hexagonal Hf3Cu2Zn3 (No. 189); hybrid DFT (HSE06); N(E) within ~0.4 eV of EF 0.622 states/eV per atom
Ca3Zn4 (Immm); BEEF-vdW; N(E) within ~0.4 eV of EF 0.707 states/eV per atom
hexagonal Mg7Ga4 (No. 187), Pb substitutional on Ga (PbGa) (11-fold site), 1 in 12; hybrid DFT (HSE06); N(E) within ~0.4 eV of EF 0.268 states/eV per atom
CaMn7O12 (Im-3), F substituting for O, 8.33% F; DFT (LDA) (remark: not the ground state); N(E) within ~0.4 eV of EF 0.491 states/eV per atom; spin polarization P close to the Fermi level -28.64 %; net magnetic moment of the simulation cell (spin only) 26.89 μ_B; largest atomic spin magnetic moment 3.772 μ_B
monoclinic La6GeTe5 (No. 12); DFT (r2SCAN); N(E) within ~0.4 eV of EF 0.545 states/eV per atom
trigonal HfV8Mo3 (No. 156), neutral vacancy on the vanadium sublattice (v_V) (site 1 of 4), 36-atom cell; DFT-PBEsol; N(E) within ~0.4 eV of EF 0.957 states/eV per atom
rhombohedral Ti3CrCN3 (No. 160), Sn substitutional on Ti (SnTi) (site 1 of 3), 8.33% Sn; DFT-PBEsol; N(E) within ~0.4 eV of EF 0.367 states/eV per atom; spin polarization P close to the Fermi level 1.94 %; net magnetic moment of the simulation cell (spin only) 8.36 μ_B; largest atomic spin magnetic moment 2.008 μ_B
tetragonal Ba8Au5Ag (No. 82); DFT (r2SCAN); N(E) within ~0.4 eV of EF 0.792 states/eV per atom
hexagonal Ti4BiN2S (No. 187), Zr substitutional on Ti (ZrTi) (site 1 of 2), 1 in 16; DFT (r2SCAN); N(E) within ~0.4 eV of EF 0.497 states/eV per atom
Ni; hybrid DFT (HSE06); N(E) within ~0.4 eV of EF 0.703 states/eV per atom; spin polarization P close to the Fermi level -70.91 %; largest atomic spin magnetic moment 0.968 μ_B; vs experiment: ordered moment 0.6 μB (fcc, for Ni, 0 K, neutron diffraction)
La6In2CO (Fm-3m), Zn substituting for In, 1 in 8; LDA+U; N(E) within ~0.4 eV of EF 0.673 states/eV per atom
monoclinic Ge3Si8C (No. 8); DFT (r2SCAN); N(E) within ~0.4 eV of EF 0.056 states/eV per atom